Calculated properties

Formula & Symmetry & Functional & Heat of formation [eV/atom] \\
\hline
Co$_{3}$Cu$_{4}$Ni & Pm & DFT-PBEsol & 0.12 \\